With HSE06 hybrid DFT, we obtain for Zn₄CdS₂Se₃ (space group Imm2, #44) an electron effective mass m* of 0.15 m₀.
Calculations on MgPbSe₂ (space group Pmc2₁, #26) with r2SCAN meta-GGA yield an electron effective mass m* of 0.57 m₀.
Calculations on GaBN₂ (space group Aem2, #39) (pressurized to 1 GPa) with rev-vdW-DF2 yield an electron effective mass m* of 0.54 m₀.
Calculations on C16H8N2 (space group P-1) (at 3 GPa) with r²SCAN+D3(BJ) yield an electron effective mass m* of 1.52 m₀.
Calculations on Zn₃PbSSe₃ (space group Pmm2, #25) with r2SCAN meta-GGA yield an electron effective mass m* of 0.28 m₀.
Calculations on Cs₂GeCl₂At₂ (space group I4/mmm, #139) with r2SCAN meta-GGA yield an electron effective mass m* of 0.30 m₀.
With GGA-PBEsol, we obtain for tetragonal scheelite bismuth vanadate (-1% uniaxial strain parallel to [001]) an electron effective mass m* of 1.05 m₀.
With rVV10, we obtain for C26H26S2 (space group P-1) (at 4 GPa) an electron effective mass m* of 2.09 m₀.
Calculations on Sn2Zn5S7 (space group R3m) with HISS (remark: doubtful: the gap is so narrow that the bands may be inverted) yield an electron effective mass m* of 0.87 m₀.
With PBEsol+D3(BJ), we obtain for a sheet of Sb2SeS2 (-1.5% biaxial strain in its plane) an electron effective mass m* of 0.21 m₀.
Calculations on S (space group C2/c) (+3% shear strain between [010] and [001]) with r2SCAN meta-GGA yield an electron effective mass m* of 0.55 m₀.
Calculations on K₂PtBr₆ (potassium hexabromoplatinate(IV)) (space group P4/mnc, #128) with rSCAN (remark: doubtful) yield an electron effective mass m* of 0.68 m₀.
With GGA-PBEsol, we obtain for Al5GaSb5As (space group P1) an electron effective mass m* of 0.16 m₀.
With r2SCAN meta-GGA, we obtain for AuCs₂H₅ (space group I4mm, #107) (-3% (001) biaxial strain) an electron effective mass m* of 0.70 m₀.
Calculations on Sc3Ga2Al2N7 (space group R3m) (+1.2% uniaxial strain along [11-20]) with r²SCAN+D3(BJ)-ATM (remark: doubtful: the result may have an error that comes from the set-up or the analysis) yield an electron effective mass m* of 0.45 m₀.
With optB88-vdW, we obtain for Ga₂STe₂ (space group Imm2, #44) (+1.5% (100) biaxial strain) an electron effective mass m* of 0.17 m₀.
With GLLB-SC, we obtain for CH4N2Se (space group P4/nmm) (at 0.5 GPa) an electron effective mass m* of 0.95 m₀.
With GLLB-SC, we obtain for CF4 (space group Fdd2) an electron effective mass m* of 0.75 m₀.
With GGA-PBEsol, we obtain for RbF₅ (space group I4₁/amd, #141) an electron effective mass m* of 0.50 m₀.
With MS-B86bl, we obtain for AlCuSc₂O₅ (space group P3m1, #156) (remark: doubtful: the gap is so narrow that the bands may be inverted) an electron effective mass m* of 0.60 m₀.
With GGA-PBEsol, we obtain for Cu₂SrO₂ (space group I4₁/amd, #141) (+2.25% uniaxial deformation along [110], cell otherwise fixed) an electron effective mass m* of 0.34 m₀.
With r²SCAN+D4, we obtain for γ-magnesium hydride an electron effective mass m* of 0.53 m₀.
With r²SCAN+SOC, we obtain for C₂₄H₅₆BiI₉N₄ (space group P1̄, #2) (+3% uniaxial strain parallel to [010]) an electron effective mass m* of 4.03 m₀.
With r2SCAN meta-GGA, we obtain for SnZr₂SiO₈ (space group Imm2, #44) (constrained to the Ge₂SnSiO₈ lattice) an electron effective mass m* of 1.55 m₀.
Calculations on La2GeBr2 (space group P-3m1) with rev-vdW-DF2 yield an electron effective mass m* of 0.31 m₀.
With mBJ, we obtain for Ti₂GaCuO₆ (space group R3, #146) (-1.2% (101̄0) biaxial strain) (remark: doubtful) an electron effective mass m* of 3.93 m₀.
Calculations on Sn2ZnO3 (space group P21/m) with r²SCAN+rVV10 yield an electron effective mass m* of 1.02 m₀.
In experiments on SnO2 (rutile, P42/mnm), the electron mass is 0.24 m_e. Calculations on anatase-type tin dioxide (space group I4₁/amd, #141) with r²SCAN+SOC yield an electron effective mass m* of 0.24 m₀.
Calculations on CuC₄N₆ (space group P4₂/mnm, #136) with DFT-LDA (remark: doubtful) yield an electron effective mass m* of 5.49 m₀.
With GGA-PBEsol, we obtain for Ba2NiF6 (space group P-3m1) (remark: doubtful) an electron effective mass m* of 4.55 m₀.
Calculations on Al₃Ga₅Se₇S (space group P3m1, #156) (pressurized to 1.5 GPa) with mTASK yield an electron effective mass m* of 0.63 m₀.
Calculations on WMo₃Te₈ (space group Imm2, #44) (+1.5% (010) biaxial strain) with r²SCAN+rVV10 yield an electron effective mass m* of 0.73 m₀.